DFT results

| Formula | Symmetry | Case | Method | Result |
|---|---|---|---|---|
| YAlN2 | P3m1 | - | DFT-PBEsol | lowest ω_opt(Γ) (< 0 if imaginary) 169.9 1/cm |
| Co3HfP2 | P6/mmm | - | MACE-MPA-0 (machine-learned potential) | lowest ω_opt(Γ) (< 0 if imaginary) 63.73 1/cm |
| Zn4S3Se | Pm | - | DFT-PBEsol | lowest ω_opt(Γ) (< 0 if imaginary) 58.62 1/cm; orientationally averaged electronic relative permittivity εr,∞ 6.428; orientationally averaged refractive index in the long-wavelength limit 2.535 |
| VHfSi2 | Pmn21 | - | PET-OMat-S (machine-learned potential) | lowest ω_opt(Γ) (< 0 if imaginary) 124.2 1/cm |
| cesium tin(IV) chloride | Fm-3m | 1 GPa | CHGNet 0.3.0 (machine-learned potential) | lowest ω_opt(Γ) (< 0 if imaginary) 47.46 1/cm |
| PtTiSi | F-43m | - | DFT-PBEsol | lowest ω_opt(Γ) (< 0 if imaginary) 258.0 1/cm |
| AlGaN2 | P-6m2 | - | PET-OMAD-S (machine-learned potential) | lowest ω_opt(Γ) (< 0 if imaginary) -254.7 1/cm |
| Ag3Ni | Cmmm | - | PET-OMat-S (machine-learned potential) | lowest ω_opt(Γ) (< 0 if imaginary) 41.36 1/cm |
| Ga2AlIn3P6 | P31m | +2% biaxial strain in (0001), no Poisson relaxation | DFT-PBEsol | lowest ω_opt(Γ) (< 0 if imaginary) 65.41 1/cm |
| In2AlBi3 | P3m1 | - | SevenNet-0 (machine-learned potential) | lowest ω_opt(Γ) (< 0 if imaginary) 27.01 1/cm |
| zinc-blende GaN | F-43m | +0.5% uniaxial strain along [111] | DFT-PBEsol | lowest ω_opt(Γ) (< 0 if imaginary) 529.6 1/cm |
| Zn2SeTe | P3m1 | - | Stillinger-Weber (force field) | lowest ω_opt(Γ) (< 0 if imaginary) 76.20 1/cm |